Computed values

Sr6RhN (C2/m) / r2SCAN+rVV10 / net magnetization: 0.02 μB/atom
Tl3IrF7 (Cm) / r2SCAN+rVV10 / net magnetization: 0.00 μB/atom
BaMo2O3(PO4)(P2O7) (Cc) / r2SCAN+U / net magnetization: 0.05 μB/atom
Rb2Os3O5Cl7 (C2/c) / r²SCAN / net magnetization: 0.00 μB/atom
BaN2 (C2/c) / r²SCAN / net magnetization: 0.00 μB/atom
Sr2Mn3As2O2 (I4/mmm) / r²SCAN / net magnetization: 0.00 μB/atom
SrLaMnSnO6 (P1) / r2SCAN+U / net magnetization: 0.40 μB/atom
Ca2MnNbO6 (P21/c) / r²SCAN / net magnetization: 0.00 μB/atom
Li2TcI6 (R-3) / r2SCAN+rVV10 / net magnetization: 0.00 μB/atom
monoclinic Gd2MoO6 / r²SCAN / net magnetization: 0.00 μB/atom
AgCoF5 (C2/c) / r2SCAN+U / net magnetization: 0.00 μB/atom
BaTi2As2O (P4/mmm) / r²SCAN / net magnetization: 0.00 μB/atom